DFT results

Cu2CdSnS2Se2 (Fmm2, no. 42), Te at the Se position (Te_Se), substitution level 1/8; r²SCAN+D3(BJ); calculated gap between filled and empty levels: 0.170 eV
RuSn (Pm-3m, no. 221); HSE06; calculated gap between filled and empty levels: 0.000 eV
In3P2As (P63mc); BLYP; calculated gap between filled and empty levels: 0.098 eV
ordered PbSe0.5Te0.5 (P2/m, no. 10); HSE06; calculated gap between filled and empty levels: 0.832 eV